MgAl2Se4 (Fd-3m) by PBEsol => C44 43.85 GPa, Poisson's ratio (Hill) 0.321, longitudinal sound velocity vl (polycrystalline) 4.956 km/s, polycrystalline shear wave velocity 2.547 km/s, elastic-constant Debye temperature TD 302.8 K
TaZnNi (P63/mmc) by PET-OMat-S (machine-learned potential) => C44 54.88 GPa, Poisson's ratio (Hill) 0.348, longitudinal sound velocity vl (polycrystalline) 4.630 km/s, polycrystalline shear wave velocity 2.233 km/s, elastic-constant Debye temperature TD 308.6 K
Al7P2As2Sb3 (I-4m2) by PET-MAD-S 1.6 (machine-learned potential) => C44 46.38 GPa, Poisson's ratio (Hill) 0.262, empirical-model Hv 5.340 GPa, longitudinal sound velocity vl (polycrystalline) 5.474 km/s, polycrystalline shear wave velocity 3.111 km/s, elastic-constant Debye temperature TD 352.8 K
PbMgC2O6 (R-3) by PET-OMat-S (machine-learned potential) => C44 28.34 GPa, Poisson's ratio (Hill) 0.318, longitudinal sound velocity vl (polycrystalline) 5.096 km/s, polycrystalline shear wave velocity 2.632 km/s, elastic-constant Debye temperature TD 382.2 K
RhAlF6 (R-3) by PET-OMat-S (machine-learned potential) => C44 72.65 GPa, Poisson's ratio (Hill) 0.128, longitudinal sound velocity vl (polycrystalline) 4.996 km/s, polycrystalline shear wave velocity 3.264 km/s, elastic-constant Debye temperature TD 467.6 K
TiWCAs (P-6m2) by PET-OMat-S (machine-learned potential) => C44 140.4 GPa, Poisson's ratio (Hill) 0.271, longitudinal sound velocity vl (polycrystalline) 5.917 km/s, polycrystalline shear wave velocity 3.318 km/s, elastic-constant Debye temperature TD 463.6 K
InGa4Sb2As3 (R3m) by PET-OMat-S (machine-learned potential) => C44 26.72 GPa, Poisson's ratio (Hill) 0.257, empirical-model Hv 4.209 GPa, longitudinal sound velocity vl (polycrystalline) 4.045 km/s, polycrystalline shear wave velocity 2.314 km/s, elastic-constant Debye temperature TD 253.6 K
TiCuB (P-3m1) by MACE-MPA-0 (machine-learned potential) => C44 57.44 GPa, Poisson's ratio (Hill) 0.294, longitudinal sound velocity vl (polycrystalline) 6.295 km/s, polycrystalline shear wave velocity 3.398 km/s, elastic-constant Debye temperature TD 500.0 K
Ag2La3In (P4/mmm) by PBEsol => C44 25.50 GPa, Drude plasma energy ħω_p averaged over directions 3.687 eV, Drude ħω_p (ab-plane component) 3.836 eV, unscreened plasma frequency along c 3.368 eV, bulk resistivity × MFP, directional mean 14.79 10⁻¹⁶ Ω m², basal-plane ρλ 13.99 10⁻¹⁶ Ω m²
Ir2RhZn (I-4m2) by SevenNet-0 (machine-learned potential) => C44 86.88 GPa, Poisson's ratio (Hill) 0.413, longitudinal sound velocity vl (polycrystalline) 4.368 km/s, polycrystalline shear wave velocity 1.684 km/s, elastic-constant Debye temperature TD 234.5 K
CsReCl6 (R-3) by PET-OMat-S (machine-learned potential) => C44 2.50 GPa, Poisson's ratio (Hill) 0.319, longitudinal sound velocity vl (polycrystalline) 1.672 km/s, polycrystalline shear wave velocity 0.863 km/s, elastic-constant Debye temperature TD 90.76 K
Ti2CuAl (P4/mmm) by EAM (force field) (remark: doubtful: it relaxed to a cell whose proportions differ from the given one's by over 8%) => C44 58.33 GPa, Poisson's ratio (Hill) 0.340, longitudinal sound velocity vl (polycrystalline) 5.616 km/s, polycrystalline shear wave velocity 2.765 km/s, elastic-constant Debye temperature TD 366.3 K
Ba4SbBiO (I4mm) by PET-OMAD-S (machine-learned potential) => C44 14.03 GPa, Poisson's ratio (Hill) 0.268, longitudinal sound velocity vl (polycrystalline) 3.004 km/s, polycrystalline shear wave velocity 1.690 km/s, elastic-constant Debye temperature TD 169.2 K
otavite (CdCO3) (R-3c) by PET-OMAD-S (machine-learned potential) => C44 35.93 GPa, Poisson's ratio (Hill) 0.340, longitudinal sound velocity vl (polycrystalline) 5.440 km/s, polycrystalline shear wave velocity 2.676 km/s, elastic-constant Debye temperature TD 397.1 K
NaRhS2 (R-3m) by PET-MAD-S 1.6 (machine-learned potential) => C44 34.90 GPa, Poisson's ratio (Hill) 0.269, longitudinal sound velocity vl (polycrystalline) 5.273 km/s, polycrystalline shear wave velocity 2.962 km/s, elastic-constant Debye temperature TD 377.4 K
In4Ga2P3As3 (P3m1) by PBEsol => C44 28.45 GPa, Poisson's ratio (Hill) 0.285, empirical-model Hv 4.825 GPa, longitudinal sound velocity vl (polycrystalline) 4.572 km/s, polycrystalline shear wave velocity 2.507 km/s, elastic-constant Debye temperature TD 284.8 K
MgLa2SiO6 (R-3) by PBEsol => C44 85.94 GPa
Ti3Zn2In (P4/mmm) by SevenNet-0 (machine-learned potential) => C44 34.55 GPa, Poisson's ratio (Hill) 0.387, longitudinal sound velocity vl (polycrystalline) 4.704 km/s, polycrystalline shear wave velocity 2.022 km/s, elastic-constant Debye temperature TD 265.2 K
MgCdCo2O4 (R3m) by SevenNet-l3i5 (machine-learned potential) (remark: not the ground state) => C44 19.53 GPa, Poisson's ratio (Hill) 0.389, longitudinal sound velocity vl (polycrystalline) 5.492 km/s, polycrystalline shear wave velocity 2.345 km/s, elastic-constant Debye temperature TD 333.4 K
Mg5ZnSe2Te4 (P3m1) by PET-OMAD-S (machine-learned potential) => C44 9.49 GPa, Poisson's ratio (Hill) 0.365, longitudinal sound velocity vl (polycrystalline) 3.723 km/s, polycrystalline shear wave velocity 1.717 km/s, elastic-constant Debye temperature TD 185.5 K
Al3B2NP4 (R3m) by PET-MAD-S 1.6 (machine-learned potential) => C44 75.38 GPa, Poisson's ratio (Hill) 0.218, empirical-model Hv 12.32 GPa, longitudinal sound velocity vl (polycrystalline) 9.079 km/s, polycrystalline shear wave velocity 5.451 km/s, elastic-constant Debye temperature TD 735.5 K
KCdTlCl6 (P312) by PET-MAD-S 1.6 (machine-learned potential) => C44 7.48 GPa, Poisson's ratio (Hill) 0.318, longitudinal sound velocity vl (polycrystalline) 2.649 km/s, polycrystalline shear wave velocity 1.369 km/s, elastic-constant Debye temperature TD 146.0 K
BeZnS2 (I-42d) by SevenNet-l3i5 (machine-learned potential) => C44 52.60 GPa, Poisson's ratio (Hill) 0.285, longitudinal sound velocity vl (polycrystalline) 6.190 km/s, polycrystalline shear wave velocity 3.393 km/s, elastic-constant Debye temperature TD 437.3 K
MgPt2Cd (I4/mmm) by MACE-MPA-0 (machine-learned potential) => C44 70.89 GPa, Poisson's ratio (Hill) 0.316, longitudinal sound velocity vl (polycrystalline) 3.957 km/s, polycrystalline shear wave velocity 2.052 km/s, elastic-constant Debye temperature TD 267.1 K
WRu3Si2 (P4/mmm) by PET-OMat-S (machine-learned potential) => C44 114.4 GPa, Poisson's ratio (Hill) 0.296, longitudinal sound velocity vl (polycrystalline) 6.189 km/s, polycrystalline shear wave velocity 3.329 km/s, elastic-constant Debye temperature TD 466.4 K
PtCo2Si2 (P4/mbm) by MACE-MPA-0 (machine-learned potential) => C44 62.63 GPa, Poisson's ratio (Hill) 0.367, longitudinal sound velocity vl (polycrystalline) 5.602 km/s, polycrystalline shear wave velocity 2.564 km/s, elastic-constant Debye temperature TD 377.2 K
CaFePtSi2 (I-4m2) by MACE-MPA-0 (machine-learned potential) => C44 67.71 GPa, Poisson's ratio (Hill) 0.257, longitudinal sound velocity vl (polycrystalline) 5.441 km/s, polycrystalline shear wave velocity 3.111 km/s, elastic-constant Debye temperature TD 404.4 K
Ba2ScO4 (I4/mmm) by PBEsol => C44 40.47 GPa, Poisson's ratio (Hill) 0.290, longitudinal sound velocity vl (polycrystalline) 5.425 km/s, polycrystalline shear wave velocity 2.948 km/s, elastic-constant Debye temperature TD 388.0 K
TiRuIrIn (F-43m) by PBEsol => C44 115.4 GPa, Poisson's ratio (Hill) 0.304, longitudinal sound velocity vl (polycrystalline) 5.414 km/s, polycrystalline shear wave velocity 2.875 km/s, elastic-constant Debye temperature TD 385.8 K
IrPtCuAl (F-43m) by PBEsol => C44 132.1 GPa, Drude plasma energy ħω_p averaged over directions 5.599 eV, bulk resistivity × MFP, directional mean 11.45 10⁻¹⁶ Ω m², Poisson's ratio (Hill) 0.344, longitudinal sound velocity vl (polycrystalline) 4.824 km/s, polycrystalline shear wave velocity 2.355 km/s
chalcopyrite AgInS2 (I-42d) by PBEsol => C44 23.23 GPa, highest Gamma-point phonon wavenumber of the calculated cell 311.7 cm^-1, Poisson's ratio (Hill) 0.381, longitudinal sound velocity vl (polycrystalline) 4.125 km/s, polycrystalline shear wave velocity 1.808 km/s, elastic-constant Debye temperature TD 211.2 K; vs measured: Debye temperature = 201 K (chalcopyrite)
Ga6P3AsSb2 (P3m1) by PBEsol => C44 35.21 GPa, Poisson's ratio (Hill) 0.249, empirical-model Hv 6.100 GPa, longitudinal sound velocity vl (polycrystalline) 4.948 km/s, polycrystalline shear wave velocity 2.859 km/s, elastic-constant Debye temperature TD 331.2 K